Calculations on a neutral N-site vacancy (site 3 of 3) in ordered Hf₀.₄Zr₀.₆N (C2/m) (30-atom cell, chemical potentials of the pure elements) with revTPSS (remark: doubtful: it includes the strain energy of another functional's geometry) yield an E_f of 3.36 eV.